Simulation summary

HSE12 predicts that a vanadium dopant on a beryllium site (next to 4 Te) in orthorhombic ordered BeHgS₀.₅Te₁.₅ (No. 25) (1 in 8) has a computed maximum bandgap in the neighbourhood of the Fermi energy of 1.221 eV, a computed E_gap (HOMO-LUMO) of 1.221 eV, a net magnetic moment of the simulation cell (spin only) of 3 Bohr magnetons and a highest spin magnetic moment among all atomic sites of 2.676 Bohr magnetons. revTPSS gives MnAlSi (Pnma) a computed maximum bandgap in the neighbourhood of the Fermi energy of 0.661 eV and a computed E_gap (HOMO-LUMO) of 0.661 eV. GW (G0W0@r2SCAN) predicts that orthorhombic Hg3 S4 Se2 Zn3 (No. 25) has a computed maximum bandgap in the neighbourhood of the Fermi energy of 0.800 eV and a computed E_gap (HOMO-LUMO) of 0.800 eV. HSE06 gives a freestanding sheet of Ca2 I6 Mn1 a computed maximum bandgap in the neighbourhood of the Fermi energy of 4.326 eV, a computed E_gap (HOMO-LUMO) of 4.326 eV and a highest spin magnetic moment among all atomic sites of 4.726 Bohr magnetons. DD-RSH-CAM predicts that a neutral silver monovacancy in monoclinic Ag1 F6 V1 (No. 12) (32-atom cell) (remark: doubtful: the run may have ended in a false, metastable or unconverged electronic or spin state) has a computed maximum bandgap in the neighbourhood of the Fermi energy of 1.829 eV, a computed E_gap (HOMO-LUMO) of 0.000 eV and a highest spin magnetic moment among all atomic sites of 0.603 Bohr magnetons. In experiments on undoped Ba1 O3 Ti1 (perovskite, P4mm), the band gap is 3.3 eV (approximate). r2SCANh predicts that a germanium dopant on an oxygen site (next to 1 Ti) in monoclinic Ba1 O3 Ti1 (No. 6) (1 in 18) has a computed maximum bandgap in the neighbourhood of the Fermi energy of 1.582 eV and a computed E_gap (HOMO-LUMO) of 1.230 eV. mBEEF predicts that a phosphorus dopant on a copper site in delafossite LaCuO₂ (No. 166) (1 in 8) has a computed maximum bandgap in the neighbourhood of the Fermi energy of 1.664 eV and a computed E_gap (HOMO-LUMO) of 1.664 eV. HSE06 predicts that a silicon dopant on a boron site in tetragonal B1 Mg3 N3 (No. 123) (1 in 8) has a computed maximum bandgap in the neighbourhood of the Fermi energy of 0.644 eV, a computed E_gap (HOMO-LUMO) of 0.000 eV, a net magnetic moment of the simulation cell (spin only) of 1 Bohr magnetons and a highest spin magnetic moment among all atomic sites of 0.105 Bohr magnetons. HSE06 gives monoclinic Al5 As3 Ga1 Sb3 (No. 6) a computed maximum bandgap in the neighbourhood of the Fermi energy of 1.451 eV and a computed E_gap (HOMO-LUMO) of 1.451 eV. HISS gives a barium dopant on a strontium site in rhombohedral Cr1 O6 Sc1 Sr3 (No. 167) (8.33% Ba) (remark: not the ground state) a computed maximum bandgap in the neighbourhood of the Fermi energy of 5.184 eV, a computed E_gap (HOMO-LUMO) of 5.184 eV, a net magnetic moment of the simulation cell (spin only) of 12 Bohr magnetons and a highest spin magnetic moment among all atomic sites of 2.588 Bohr magnetons. r2SCAN predicts that a neutral gallium monovacancy (site 1 of 2) in orthorhombic ordered In₀.₃₇₅Ga₀.₂₅Al₀.₃₇₅N (No. 35) (32-atom cell) (remark: doubtful: the cell, or its vacuum, may be too small for this result) has a computed maximum bandgap in the neighbourhood of the Fermi energy of 0.716 eV and a computed E_gap (HOMO-LUMO) of 0.716 eV. HSE06+D3(BJ) gives monoclinic ordered InTe₀.₂₅Se₀.₃₇₅S₀.₃₇₅ (No. 6) a computed maximum bandgap in the neighbourhood of the Fermi energy of 1.272 eV and a computed E_gap (HOMO-LUMO) of 1.272 eV. HISS gives a sulfur dopant on an oxygen site (5-fold site) in monoclinic Mg1 O6 Sr2 Te1 (No. 12) (1 in 24) a computed maximum bandgap in the neighbourhood of the Fermi energy of 5.213 eV and a computed E_gap (HOMO-LUMO) of 5.213 eV. HSE06+D3(BJ) predicts that an arsenic dopant on a sulfur site (site 2 of 2) in triclinic ordered In₀.₅Ga₀.₅S₀.₂₅Se₀.₇₅ (No. 1) (1 in 4) has a computed maximum bandgap in the neighbourhood of the Fermi energy of 0.895 eV and a computed E_gap (HOMO-LUMO) of 0.000 eV. PBEsol predicts that a neutral Al interstitial in YGa6AlN8 (P-42m) (32-atom cell) (remark: doubtful: two programs disagree under PBEsol) has a computed maximum bandgap in the neighbourhood of the Fermi energy of 0.700 eV. HSE06 predicts that a neutral beryllium monovacancy in trigonal Be1 Cd1 S1 Se1 (No. 156) (36-atom cell) has a computed maximum bandgap in the neighbourhood of the Fermi energy of 2.206 eV and a computed E_gap (HOMO-LUMO) of 0.000 eV. mBJ predicts that rhombohedral As2 Ge1 Te4 (No. 166) has a computed maximum bandgap in the neighbourhood of the Fermi energy of 0.338 eV and a computed E_gap (HOMO-LUMO) of 0.338 eV. HSE06 gives an aluminum dopant on a cadmium site in stannite-type Cu₂CdSnTe₄ (1 in 4) a computed maximum bandgap in the neighbourhood of the Fermi energy of 0.253 eV and a computed E_gap (HOMO-LUMO) of 0.000 eV. PBEsol gives a neutral Cu interstitial in GeSi13 (R3) (28-atom cell) a computed maximum bandgap in the neighbourhood of the Fermi energy of 0.294 eV and a computed E_gap (HOMO-LUMO) of 0.000 eV. Experiment gives undoped SnO2 (rutile, P42/mnm) a band gap of 3.5 eV. DD-r2SCANH gives a cobalt dopant on a tin site in rutile SnO₂ (1 in 8) a computed maximum bandgap in the neighbourhood of the Fermi energy of 2.176 eV, a computed E_gap (HOMO-LUMO) of 2.176 eV, a net magnetic moment of the simulation cell (spin only) of 1 Bohr magnetons and a highest spin magnetic moment among all atomic sites of 1.244 Bohr magnetons. HSE06 predicts that Si substituting for Ga in GaAl2BAs4 (Pmm2) (1 in 4) has a computed maximum bandgap in the neighbourhood of the Fermi energy of 1.158 eV and a computed E_gap (HOMO-LUMO) of 0.000 eV. HSE06 predicts that a neutral native oxygen interstitial in rhombohedral Bi2 Hf1 O6 Sr1 (No. 146) (30-atom cell) has a computed maximum bandgap in the neighbourhood of the Fermi energy of 4.034 eV and a computed E_gap (HOMO-LUMO) of 4.034 eV. r2SCANh gives a neutral francium monovacancy in rhombohedral B1 Be2 F2 Fr1 O3 (No. 155) (36-atom cell) a computed maximum bandgap in the neighbourhood of the Fermi energy of 7.214 eV, a computed E_gap (HOMO-LUMO) of 0.000 eV, a net magnetic moment of the simulation cell (spin only) of 1 Bohr magnetons and a highest spin magnetic moment among all atomic sites of 0.096 Bohr magnetons. LDA predicts that monoclinic Al1 In2 N6 Sc3 (No. 10) has a computed maximum bandgap in the neighbourhood of the Fermi energy of 0.845 eV and a computed E_gap (HOMO-LUMO) of 0.845 eV. HSE06 gives hexagonal Se1 Te1 Tl1 Y1 (No. 187) a computed maximum bandgap in the neighbourhood of the Fermi energy of 1.445 eV and a computed E_gap (HOMO-LUMO) of 1.445 eV. In the lab, Zn2SiO4 (willemite, R-3) shows a band gap of 5.4 eV. HSE12 gives Zn₂SiO₄ phase II a computed maximum bandgap in the neighbourhood of the Fermi energy of 5.296 eV and a computed E_gap (HOMO-LUMO) of 5.296 eV. HSE06 gives an iron dopant on a platinum site (site 2 of 2) in triclinic Pt4 S10 Sn1 (No. 2) (1 in 8) a computed maximum bandgap in the neighbourhood of the Fermi energy of 0.944 eV, a computed E_gap (HOMO-LUMO) of 0.944 eV, a net magnetic moment of the simulation cell (spin only) of 2 Bohr magnetons and a highest spin magnetic moment among all atomic sites of 2.556 Bohr magnetons. HSE06 predicts that a sulfur dopant on a chlorine site in trigonal Cl6 Cs2 Pu1 (No. 164) (1 in 18) has a computed maximum bandgap in the neighbourhood of the Fermi energy of 2.087 eV, a computed E_gap (HOMO-LUMO) of 2.087 eV, a net magnetic moment of the simulation cell (spin only) of 11 Bohr magnetons and a highest spin magnetic moment among all atomic sites of 4.246 Bohr magnetons. GW (G0W0@r2SCAN) gives monoclinic Cr1 O5 P1 (No. 9) a computed maximum bandgap in the neighbourhood of the Fermi energy of 3.151 eV and a computed E_gap (HOMO-LUMO) of 3.151 eV. HSE06 gives a sheet of Ge2PtSe2Te2 a computed maximum bandgap in the neighbourhood of the Fermi energy of 1.303 eV and a computed E_gap (HOMO-LUMO) of 1.303 eV. PBEsol predicts that Zn substituting for Li (site 1 of 2) in Li2PbGeCl6 (R3) (1 in 6) has a computed maximum bandgap in the neighbourhood of the Fermi energy of 2.820 eV and a computed E_gap (HOMO-LUMO) of 0.365 eV. HSE06 gives an aluminum dopant on a zinc site (site 1 of 2) in trigonal ordered Mg₀.₂₅Cd₀.₂₅Zn₀.₅Se (No. 156) (1 in 8) a computed maximum bandgap in the neighbourhood of the Fermi energy of 1.796 eV and a computed E_gap (HOMO-LUMO) of 0.000 eV.